DFT results

monoclinic TiZrN₂ (C2, #5) | PBEsol | density of states within about 0.4 eV of the Fermi level 0.394 states/eV per atom